compound  space group  case  measured  theory  remark  electron affinity χ [eV]
Cu2NiMn3O8  R-3m  (0001) face, top layer a half-occupied layer of Ni, then Cu, from the bulk band edges  -  HSE06  -  3.48
C21H13CdNO4  P-1  (1-10) face, top layer O (out of O2H), then 2 H, CH, OH (out of O2H) and H, from the bulk band edges  -  r2SCAN+rVV10  -  3.61
Sr2SmSbO6  P21/c  (001) surface, ending in O over 2 Sr, from the bulk band edges  -  HSE06  4f levels left out  -0.28
cubic barium fluoride  Fm-3m  (110) face, top layer a half-occupied layer of BaF2, then BaF2, from the bulk band edges  -  HSE06  -  -0.47
SrLu2O4  Pnma  (100) surface, ending in half a plane of Sr over O, from the bulk band edges  -  r²SCAN  -  -0.74
LaAg(SeO4)2  P-1  (01-1) surface, ending in O over half a plane of O, LaSe and O, from the bulk band edges  -  r²SCAN  -  3.72
rock-salt AgCl  Fm-3m  (100) surface, ending in AgCl over AgCl, from the bulk band edges  AgCl (Fm-3m): electron affinity = 3 eV  r²SCAN  -  4.22
Hg2CdSeS2  Cmc21  (110) face, top layer HgCdSeS, then Hg2S2, from the bulk band edges  -  HSE06  -  5.25
Sr3GeN3  R-3  (0001) surface, ending in 3 Sr over Ge, from the bulk band edges  -  HSE06  -  2.13
Sr2FeTaO6  P21/c  (010) face, top layer 2 O, then Sr2FeTaO2, from the bulk band edges  -  r2SCAN+U  -  3.86
CuInSeS  I212121  (110) face, top layer S, then CuIn, from the bulk band edges  -  r²SCAN  -  4.88
Bi2Fe2Ga2O9  Pbam  (100) surface, ending in Bi over GaO, from the bulk band edges  -  r2SCAN+U  -  2.55
hafnium oxysulfide (HfOS)  P213  (111) face, top layer 3 O, then Hf, from the bulk band edges  -  r²SCAN  -  3.21
diopside (CaMgSi2O6)  C2/c  (001) surface, ending in half a plane of O over O, from the bulk band edges  -  r²SCAN  -  1.56
Na2Li2B2O5  Cmcm  (001) surface, ending in half a plane of NaO over B, from the bulk band edges  -  r²SCAN  -  -0.33
CaBi2O6  P-31m  (11-21) face, top layer a half-occupied layer of Bi, then O, from the bulk band edges  -  r²SCAN  -  5.17